First-principles data

We ran HSE06 on KLiO in P4/nmm and found that its E_form is -1.40 eV atom⁻¹. We ran RPA@r2SCAN on A15 V3As in Pm-3n and found that its E_form is -0.50 eV atom⁻¹. We ran LDA on Cs2SiH6 in Fm-3m and found that its E_form is -0.38 eV atom⁻¹. We ran LDA on SrMgSe2 in R-3m and found that its E_form is -1.66 eV atom⁻¹.